1. Zr2NbSi2 (P4/mbm), W substituting for Nb, 1 in 6: r2SCAN electronic density of states near the Fermi level (within about 0.4 eV) 0.418 states/eV per atom
2. Fe3Co4 (R-3m), neutral Fe-site vacancy (V_Fe) (next to 8 Co), calculated in a cell of 28 atoms: LDA electronic density of states near the Fermi level (within about 0.4 eV) 1.037 states/eV per atom, spin polarisation of the electronic states near the Fermi level -52.36 %, total magnetic moment per cell 54.61 Bohr magnetons, largest local spin magnetic moment μ_spin 2.562 Bohr magnetons
3. Y3FeAl3Sn2 (10-10) (P-62m), 6.2 Å slab: r2SCAN average nearest-neighbor distance 2.741 Å, slab thickness d between the centres of the outermost atoms 4.668 Å, shortest nearest-neighbor distance 2.554 Å
4. NaO (disodium peroxide) (P6_3/mmc), N at the O position (N_O), substitution level 1/16: PBEsol total magnetic moment per cell 1 Bohr magnetons, largest local spin magnetic moment μ_spin 0.384 Bohr magnetons
5. HfTa2Nb2C5 (R-3m), neutral Nb-site vacancy (V_Nb), calculated in a cell of 40 atoms: OFR2 electronic density of states near the Fermi level (within about 0.4 eV) 0.289 states/eV per atom
6. Ga3AlPAs3 (P3m1), (11-20) surface, 5.9 Å film: HSE06 ionisation energy 5.88 eV
7. Mn2ZnC (P6_3/mmc), neutral Zn-site vacancy (V_Zn), calculated in a cell of 32 atoms: r2SCAN average outward displacement of the defect's nearest neighbors -0.001 Å, maximum atomic displacement in the host lattice 0.026 Å
8. Sc4As3Se (Cmmm): SG4 electronic density of states near the Fermi level (within about 0.4 eV) 0.273 states/eV per atom